{"formula": "orthorhombic zinc orthostannate (001) [spinel (100)] with an orthorhombic V2MoO8(010) overlayer", "xc": "r2SCAN+rVV10 with HSE06 band edges", "valence band step from Zn2SnO4 to V2MoO8 [eV]": -0.48, "conduction band step from Zn2SnO4 to V2MoO8 [eV]": -1.34}
{"formula": "junction between In0.9375Ga0.0625P0.25Sb0.75 and InSb0.875As0.125 (substrate: In0.875Al0.125Sb(001))", "xc": "HSE06 + spin-orbit coupling", "remark": "a layer has next to no gap", "conduction band step from In0.9375Ga0.0625P0.25Sb0.75 to InSb0.875As0.125 [eV]": 0.043, "valence band step from InSb0.875As0.125 to In0.9375Ga0.0625P0.25Sb0.75 [eV]": -0.004, "computed bandgap of In0.9375Ga0.0625P0.25Sb0.75 [eV]": -0.071, "computed bandgap of InSb0.875As0.125 [eV]": -0.031}
{"formula": "amorphous zirconia/crystalline TaTiC2 interface", "xc": "r²SCAN", "remark": "a learned potential made the glass", "Φ_m of the separated electrode [eV]": 3.487, "W_sep (unrelaxed) [J/m2]": 1.882}
{"formula": "rock-salt magnesium oxide (100) with a monoclinic SrBi2O4(100) overlayer", "xc": "r2SCAN+rVV10", "ideal work of separation [J/m2]": 0.34, "shortest nearest-neighbour distance across the interface [angstrom]": 2.75, "interface dipole potential step ΔV [eV]": -0.27}
{"formula": "film of palladium silicide on cadmium sulfide (0001)", "xc": "r2SCAN with HSE06 band edges", "remark": "this method failed a lab check: a barrier's change between two contacts on one III–V crystal; this method failed a lab check: a barrier's change between two nitrides or other such compounds on Si or Ge", "n-type barrier height [eV]": 0.35, "p-type barrier height [eV]": 1.81}
{"formula": "Mo0.25W0.75S2 on WTeSe", "xc": "r2SCAN+rVV10 with HSE06 band edges", "remark": "this method failed a lab check: barrier for holes", "valence band step from Mo0.25W0.75S2 to WTeSe [eV]": 0.568}
{"formula": "film of nickel monoaluminide on N-terminated diamond(111)", "xc": "r²SCAN", "interface energy E_int [J/m2]": 4.81}
{"formula": "RuTi on amorphous ZrO2", "xc": "r²SCAN", "remark": "a learned potential made the glass; this method failed a lab check: effective work function on HfO₂", "effective work function (EWF) [eV]": 3.886}
{"formula": "film of IrGe on 4H-SiC(0001)", "xc": "r²SCAN", "interface energy E_int [J/m2]": 1.23}
{"formula": "cubic lanthanum monosulfide (100) on PbFCl-type lanthanum fluorosulfide (001)", "xc": "r2SCAN+rVV10 with HSE06 band edges", "remark": "this method failed a lab check: a barrier's change between two metals on one substrate", "n-type barrier height [eV]": -0.18, "p-type barrier height [eV]": 2.53}
{"formula": "cubic RuGe(100) with an orthorhombic Ti9Se2(010) overlayer", "xc": "r2SCAN+rVV10", "shortest nearest-neighbour distance across the interface [angstrom]": 2.37, "interface dipole potential step ΔV [eV]": -0.66}
{"formula": "half-Heusler yttrium platinum antimonide (110) with a c-BN(110) overlayer", "xc": "r2SCAN+rVV10 with HSE06 band edges", "valence band step from YPtSb to BN [eV]": -3.37, "conduction band step from YPtSb to BN [eV]": 1.78}
{"formula": "amorphous Ta0.9Nb0.1O2.5–gallium nitride interface", "xc": "dielectric-dependent PBE0", "remark": "a learned potential made the glass", "computed energy gap of the insulator [eV]": 5.450}
{"formula": "amorphous hafnium oxide/Ba3Tl interface", "xc": "r²SCAN", "remark": "a learned potential made the glass", "Φ_m of the separated electrode [eV]": 2.329}
{"formula": "tetragonal strontium peroxide (001) with a hexagonal copper(I) iodide (11-20) overlayer", "xc": "r2SCAN+rVV10", "ideal work of separation [J/m2]": 0.25, "shortest nearest-neighbour distance across the interface [angstrom]": 3.35, "interface dipole potential step ΔV [eV]": 0.00}
{"formula": "P4/nmm BiOI(001) on I41/amd HfSiO4(110)", "xc": "r2SCAN+rVV10 with HSE06 band edges", "valence band step from HfSiO4 to BiOI [eV]": 2.61}